Calculated properties

amorphous InGaZnO4 of low density (4.75 g/cm³), Ga atom (neighbours O at 1.81, 1.82 and 1.87 Å; nearest metal In at 2.81 Å; 1.85 Å from the defect) with the most spin in its sphere at an O vacancy (charge +1; the missing O was bonded to 2 In and 1 Ga; nearest metals Ga at 1.8 Å, In at 2.1 Å, Zn at 3.3 Å, In at 3.5 Å and In at 3.7 Å) / r²SCAN (remark: a learned potential made the glass; this form is never the stable one in HSE06) / net s spin on the atom (in its PAW sphere) 0.053 electrons / net p spin on the atom (in its PAW sphere) 0.075 electrons / net d spin on the atom (in its PAW sphere) 0.013 electrons